First-principles data

According to PET-OMat-S (machine-learned potential), Sc2Ag2HfZrS8 (space group C2/m) has an average volume per atom of 22.2 Å3/atom.
According to BLYP, Cs2PtTe2 (space group C2/m) has an average volume per atom of 42.6 Å3/atom.
According to MACE-MPA-0 (machine-learned potential), Ba2Ag2Cu2SeS3 (space group Cm) has an average volume per atom of 23.7 Å3/atom.
At the PBEsol level, La3ScAs4Te4 (space group Pm) shows an average volume per atom of 26.0 Å3/atom.
According to PET-OMAD-S (machine-learned potential), Sc3Cu3SiGe2 (space group P-62m) has an average volume per atom of 15.5 Å3/atom.
At the r2SCAN+rVV10 level, La2TaN3O (space group Immm) shows an average volume per atom of 14.7 Å3/atom.
According to r2SCAN+rVV10, Rh4Ni (space group I4/m) has an average volume per atom of 13.0 Å3/atom.
According to optPBE-vdW, ordered Hf3Te0.5S0.5 (space group I222) has an average volume per atom of 20.8 Å3/atom.